Calculated properties

Task: estimate the r2SCAN result for Cs3LiAg2Te3 (Cmcm).
Answer: electronic dielectric constant 5.08